Calculated properties

Formula & Case & Method & Remark & Result \\
\hline
non-crystalline InGaZnO4 & O atom (bonded to 2 Ga and 2 Zn; 2.80 Å from the defect) at an O vacancy holding one H (charge +1; as H on metal; the missing O was bonded to 1 In, 1 Ga and 2 Zn; nearest metals Zn at 2.1 Å, Ga at 2.1 Å, In at 2.1 Å, Zn at 2.3 Å and Zn at 3.3 Å) & HSE06 on r2SCAN geometries & such values missed their lab check; a learned potential made the glass & ¹⁷O NMR quadrupolar coupling parameter C_Q -3.03 MHz \\
amorphous InGaZnO_x (In/Ga/Zn molar ratio 4/2/3) & O atom (bonded to 2 In, 1 Ga and 1 Zn; to 2 In and 1 Zn without the defect; 2.73 Å from the defect) at an O vacancy holding one H (charge +1; as H on metal; the missing O was bonded to 1 In, 1 Ga and 1 Zn; nearest metals Ga at 2.0 Å, Zn at 2.0 Å, In at 2.2 Å, In at 3.2 Å and In at 3.3 Å) & HSE06 on r2SCAN geometries & such values missed their lab check; a learned potential made the glass; includes a lasting rearrangement of the glass & ¹⁷O NMR quadrupolar coupling parameter C_Q 3.62 MHz \\
amorphous In-Ga-Zn oxide (In:Ga:Zn = 1:3:6) & O atom (bonded to 1 Ga and 2 Zn at 1.83 to 1.96 Å), defect-free, quenched sample 2 & r2SCAN meta-GGA & such values missed their lab check; a learned potential made the glass & ¹⁷O NMR quadrupolar coupling parameter C_Q 3.57 MHz; quadrupolar asymmetry 0.54 \\